Computed values

## CdAlBiTe (R3m, no. 160), (10-14)-oriented surface
DFT (r2SCAN) results
γ_surf: 0.48 J/m^2

## Hf3ZrO (R3)
DFT (r2SCAN) results
modulus of rigidity (G): 79 GPa
modulus of elasticity in tension: 201 GPa

## La5CuAg4 (P4/mmm, no. 123), (001)-oriented surface
DFT (r2SCAN) results
γ_surf: 0.97 J/m^2

## Pa4Al3 (P6/mmm, no. 191), compare: mixture
DFT (LDA) results
LDA equilibrium volume: 20.79 Å³/atom
E_f (LDA): -0.143 eV/atom

## ZrNb2N (P4/nmm, no. 129)
r2SCAN, harmonic results
min. optical phonon freq. at Γ (DFT-r2SCAN, neg. if imag.): 84 cm-1
r2SCAN wavenumber of the highest optical mode at Γ excluding the non-analytical term: 531 cm-1
lowest cell-doubling phonon frequency (r2SCAN, negative if imaginary): 34 cm-1
r2SCAN most negative phonon frequency (0 if no imaginary modes): 0 cm-1
highest lattice vibrational frequency from the r2SCAN meta-GGA: 533 cm-1
average phonon frequency ⟨ω⟩ calculated with r2SCAN: 247 cm-1

## Sr2TaN3 (C2/c, no. 15), neutral vacant Ta site
DFT (r2SCAN) results
change in net spin moment caused by a single vacancy: 1 μB

## Co2Pt3 (I4/mmm), (001) surface
DFT (r2SCAN) results
electron work function: 5.17 eV

## Ti9C2N4 (P-3c1, no. 165), (01-14)-oriented surface
DFT (r2SCAN) results
γ_surf: 2.52 J/m^2

## Sr2GeTe2Se2 (P2_1/m, no. 11)
r2SCAN+rVV10 results
bulk elastic modulus: 33 GPa

## LiCu2Sn (P63/mmc)
DFT (PBEsol) results
heat of formation: -0.20 eV/atom

## HePd28Au20 (P4/mmm, no. 123), spin polarization neglected
DFT (r2SCAN) results
D_calc: 14.82 g/cm3
cohesive energy Ec: 3.75 eV/atom
DOS at EF: 0.857 per eV per atom

## TiSn2O6 (P42/mnm)
hybrid DFT (HSE06) results
calculated energy band gap: 3.54 eV

## AgUF6 (P42/mcm)
r2SCAN+rVV10 results
heat of formation: -3.17 eV/atom

## Cd5TeSe4 (I-4), (120) surface
r2SCAN+rVV10 results
ionization potential (IP): 5.84 eV

## strontium metaniobate (Pnma, no. 62), (010)-oriented surface
DFT (r2SCAN) results
γ_surf: 0.87 J/m^2

## CsAu3Si2 (P6/mmm)
DFT (r2SCAN) results
V/N: 22.5 Å³/atom